Within HSE06-D3(BJ)//r2SCAN+rVV10, the reaction N-H* + CoCp(CO)2 → N-Co(CO)2* + CpH (CoCp(CO)2 = dicarbonyl(cyclopentadienyl)cobalt) on a-Si3N4 surface bearing 4.3 NH2 groups and 4.3 NH groups per nm² (1.16 nm² cell) (remark: not checked against measurements; its edge-sharing tetrahedra may be unusually reactive; one patch of a glass that a learned potential made; the slab has a lower form) is found to have an E(adsorbed products) − E(separated reactants) of 0.27 eV, a reaction energy from the separated reactants to the separated products of 0.80 eV and a desorption energy of the gaseous by-product of 0.53 eV.

Within rev-vdW-DF2, adsorbed layer of F atoms on Si-terminated TaSi2(10-12) (1.53 nm² cell) (remark: not checked against measurements; the surface itself rearranges; lies above a mixture of thinner and denser layers in rev-vdW-DF2) is found to have an average formation energy per adsorbed species at 7.9 per square nanometre, relative to F2 in the gas phase of -3.90 eV.

Within HISS, interstitial Cl in amorphous InGaZnO4 (cooled at 270 K/ps) (at a site where it rests at charge -1 as a chloride ion, with Cl bonded to Zn at 2.47 Å, Zn at 2.52 Å, Ga at 2.53 Å, Fermi level at the conduction band minimum, against ½Cl2) (remark: a learned potential made the glass; not checked against measurements; one site in one model) is found to have a formation energy in charge state -1 of -1.05 eV.

The reaction Si-O + HCl → Si-Cl + H-O of one molecule with one Si-O bond in Si30C10O55H30 supercell representing OSG (SiCOH) with 1 terminal methyl per 3 Si (at one 1.63 Å bond picked for a low product, with the attacked Si bonded to 3 O and 1 C, and the leaving O to 2 Si at an angle of 151° to the bond) was studied in transition-state theory on r2SCAN+rVV10 (remark: not checked against measurements; the glass is a bond-switching model; rough, as the saddle's unstable mode wasn't resolved; no tunnelling or back reaction), where its log10 of the pre-exponential factor in s⁻¹ at 25 °C, including the zero-point contribution equals 11.6, its log₁₀ of the elementary-step rate constant in s⁻¹ once the molecule has reached the bond, at 400 °C equals 3.1, its common logarithm of the rate per bond in s⁻¹ at sorption equilibrium with 1 bar of gas at 400 °C equals -3.5, its log10 of the pre-exponential factor in s⁻¹ at 400 °C, including the zero-point contribution equals 11.9, its log₁₀ of the elementary-step rate constant in s⁻¹ once the molecule has reached the bond, at 900 °C equals 7.0 and its common logarithm of the rate per bond in s⁻¹ at sorption equilibrium with 1 bar of gas at 900 °C equals 0.3.